{"compound": "MnRuRhGe", "space_group": "F-43m", "method": "rMS-RPBEl", "remark": "doubtful: it includes the strain energy of another functional's geometry", "ΔEf [eV/atom]": -0.46}
{"compound": "SO2", "space_group": "Aea2", "method": "r2SCAN+D3(BJ)", "ΔEf [eV/atom]": -1.14}
{"compound": "SrTa7O9", "space_group": "P4/mmm", "method": "r2SCAN", "ΔEf [eV/atom]": -2.48}
{"compound": "IrAgCoCu", "space_group": "P3m1", "method": "LDA", "ΔEf [eV/atom]": 0.19}
{"compound": "SnPt3S4Se4", "space_group": "P3m1", "method": "SCAN+rVV10", "ΔEf [eV/atom]": -0.52}
{"compound": "Nb4MnRu", "space_group": "Pmmn", "method": "r2SCAN", "ΔEf [eV/atom]": -0.10}
{"compound": "GeBi2S2Te2", "space_group": "Pmm2", "method": "TM", "remark": "doubtful: it includes the strain energy of another functional's geometry", "ΔEf [eV/atom]": -0.15}
{"compound": "Sc2Te3", "space_group": "R-3c", "method": "LDA", "remark": "doubtful: it includes the strain energy of another functional's geometry", "ΔEf [eV/atom]": -1.18}